Computed values

Within optB88-vdW on rev-vdW-DF2 geometries, an ordered monolayer of the phosphonic acid C12H27O3P (R-PO(OH)2 → RPO3* + H2, R = dodecyl) on bare Cu(100) (3.94 molecules per nm², 1 per cell) (remark: this kind of calculation missed its lab check; such changes were mostly too negative; noisy by about 0.05 eV) is found to have a ΔΦ of 0.00 eV. An ordered monolayer of the carboxylic acid C13H26O2 (R-COOH → RCOO* + ½ H2, R = dodecyl) on bare W(110) surface (molecules packed at 4.72 per nm², 1 to a cell) was studied in BEEF-vdW on rev-vdW-DF2 geometries (remark: this kind of calculation missed its lab check; such changes were mostly too negative), where its ΔΦ equals -2.10 eV. Within BEEF-vdW on rev-vdW-DF2 geometries, an ordered monolayer of the phosphonic acid C11H23O3P (R-PO(OH)2 → RPO3H* + ½ H2, R = undec-10-enyl) on bare Mo(110) surface (molecules packed at 4.77 per nm², 1 to a cell) (remark: this kind of calculation missed its lab check; such changes were mostly too negative) is found to have a ΔΦ of -2.20 eV. An ordered monolayer of the thiol C12H10S (R-SH → RS* + ½ H2, R = biphenyl-4-yl) on bare Ag(111) surface (molecules packed at 3.97 per nm², 2 to a cell) was studied in r²SCAN+rVV10 on rev-vdW-DF2 geometries (remark: this kind of calculation missed its lab check; without the metal adatoms that real thiolates bind; such changes were mostly too negative), where its ΔΦ equals -0.54 eV. Within r²SCAN+rVV10 on rev-vdW-DF2 geometries, an ordered monolayer of the aminosilane C12H29NSi (O-H* + R-SiMe2(NMe2) → O-SiMe2R* + HNMe2, R = octyl) on hydroxylated α-Al2O3(0001), with 15.3 bridging OH per nm² (3.41 molecules per nm², 2 per cell) (remark: this kind of calculation missed its lab check; such changes were mostly too negative) is found to have a WF shift vs. uncoated substrate (flat-band vacuum-level step) of 0.55 eV. Within BEEF-vdW on rev-vdW-DF2 geometries, an ordered monolayer of the silanetriol C10H7F17O3Si (O-H* + R-Si(OH)3 → O-Si(OH)2R* + H2O, R = 1H,1H,2H,2H-perfluorodecyl) on hydroxylated α-quartz SiO2(0001) (9.7 geminal silanols/nm²) (molecules packed at 2.44 per nm², 1 to a cell) (remark: this kind of calculation missed its lab check; such changes were mostly too negative; the silanes aren't cross-linked) is found to have a WF shift vs. uncoated substrate (flat-band vacuum-level step) of 0.87 eV. Within r²SCAN+rVV10 on rev-vdW-DF2 geometries, an ordered monolayer of the sulfonic acid C18H38O3S (R-SO3H → RSO3* + H*, R = octadecyl, H* on a surface anion) on bare (111) surface of Cu2O (molecules packed at 4.84 per nm², 3 to a cell) (remark: this kind of calculation missed its lab check; such changes were mostly too negative; a non-stoichiometric surface may be more stable; not every molecule is bonded to the surface; protons moved, so the layer isn't quite the equation's product; includes a rearrangement of the surface) is found to have a WF shift vs. uncoated substrate (flat-band vacuum-level step) of -1.44 eV. Within BEEF-vdW on rev-vdW-DF2 geometries, an ordered monolayer of the phosphonic acid C4H11O3P (R-PO(OH)2 → RPO3H* + ½ H2, R = butyl) on bare (100) surface of TiN (molecules packed at 3.74 per nm², 1 to a cell) (remark: this kind of calculation missed its lab check; such changes were mostly too negative) is found to have a ΔΦ of 0.53 eV. An ordered monolayer of the sulfonic acid C4H10O3S (R-SO3H → RSO3* + H*, R = butyl, H* on a surface anion) on clean monoclinic HfO2(001) (molecules packed at 3.79 per nm², 1 to a cell) was studied in optB88-vdW on rev-vdW-DF2 geometries (remark: this kind of calculation missed its lab check; such changes were mostly too negative), where its WF shift vs. uncoated substrate (flat-band vacuum-level step) equals -1.41 eV. Within rev-vdW-DF2, an ordered monolayer of the alkyne C14H26 (Si-H* + R-C≡CH → Si-CH=CHR*, R = dodecyl) on H-terminated Si(100)-(2×1) (one H per dimer atom) (molecules packed at 3.38 per nm², 2 to a cell) (remark: this kind of calculation missed its lab check; such changes were mostly too negative) is found to have a WF shift vs. uncoated substrate (flat-band vacuum-level step) of -0.86 eV. An ordered monolayer of the carboxylic acid C13H26O2 (R-COOH → RCOO* + ½ H2, R = dodecyl) on bare Ta(110) surface (molecules packed at 5.21 per nm², 2 to a cell) was studied in rev-vdW-DF2 (remark: this kind of calculation missed its lab check; such changes were mostly too negative; a carboxylate has bent over, and binds through its carbon too), where its ΔΦ equals -1.78 eV. Within optB88-vdW on rev-vdW-DF2 geometries, an ordered monolayer of the thiol C18H38S (R-SH → RS* + H*, R = octadecyl, H* on a surface anion) on clean monoclinic ZrO2(-111) (molecules packed at 2.25 per nm², 1 to a cell) (remark: this kind of calculation missed its lab check; such changes were mostly too negative) is found to have a WF shift vs. uncoated substrate (flat-band vacuum-level step) of -0.70 eV. Within rev-vdW-DF2, an ordered monolayer of the amine C8H19N (R-NH2 → RNH2*, R = octyl) on bare Co(0001) (3.81 molecules per nm², 1 per cell) (remark: this kind of calculation missed its lab check; such changes were mostly too negative) is found to have a ΔΦ of -2.59 eV. Within BEEF-vdW on rev-vdW-DF2 geometries, an ordered monolayer of the phosphonic acid C12H27O3P (R-PO(OH)2 → RPO3H* + ½ H2, R = dodecyl) on bare Rh(111) surface (molecules packed at 4.6 per nm², 2 to a cell) (remark: this kind of calculation missed its lab check; such changes were mostly too negative) is found to have a ΔΦ of -1.61 eV. Within r²SCAN+rVV10 on rev-vdW-DF2 geometries, an ordered monolayer of the carboxylic acid C12H24O2 (R-COOH → RCOO* + H*, R = undecyl, H* on a surface anion) on pristine anatase TiO2(101) (molecules packed at 2.58 per nm², 1 to a cell) (remark: this kind of calculation missed its lab check; such changes were mostly too negative) is found to have a WF shift vs. uncoated substrate (flat-band vacuum-level step) of -1.43 eV. An ordered monolayer of the phosphonic acid C4H11O3P (R-PO(OH)2 → RPO3H* + ½ H2, R = butyl) on bare Au(111) surface (molecules packed at 3.43 per nm², 1 to a cell) was studied in BEEF-vdW on rev-vdW-DF2 geometries (remark: this kind of calculation missed its lab check; such changes were mostly too negative; without the herringbone reconstruction), where its ΔΦ equals -0.58 eV. Within rev-vdW-DF2, an ordered monolayer of the phosphonic acid C6H7O3P (R-PO(OH)2 → RPO3H* + ½ H2, R = phenyl) on bare Ru(0001) surface (molecules packed at 3.97 per nm², 2 to a cell) (remark: this kind of calculation missed its lab check; such changes were mostly too negative) is found to have a ΔΦ of -2.68 eV. An ordered monolayer of the aminosilane C16H21NSi (O-H* + R-SiMe2(NMe2) → O-SiMe2R* + HNMe2, R = biphenyl-4-yl) on β-Si3N4(0001) (6.0 OH/nm², 6.0 NH/nm²) (molecules packed at 2 per nm², 1 to a cell) was studied in BEEF-vdW on rev-vdW-DF2 geometries (remark: this kind of calculation missed its lab check; such changes were mostly too negative), where its WF shift vs. uncoated substrate (flat-band vacuum-level step) equals -1.19 eV. An ordered monolayer of the amine C18H39N (R-NH2 → RNH2*, R = octadecyl) on clean monoclinic WO3(001) (molecules packed at 3.69 per nm², 2 to a cell) was studied in r²SCAN+rVV10 on rev-vdW-DF2 geometries (remark: this kind of calculation missed its lab check; such changes were mostly too negative), where its WF shift vs. uncoated substrate (flat-band vacuum-level step) equals -1.99 eV. An ordered monolayer of the phosphonic acid C12H27O3P (R-PO(OH)2 → RPO3H* + ½ H2, R = dodecyl) on bare Ir(111) (3.93 molecules per nm², 1 per cell) was studied in rev-vdW-DF2 (remark: this kind of calculation missed its lab check; such changes were mostly too negative), where its ΔΦ equals -2.08 eV.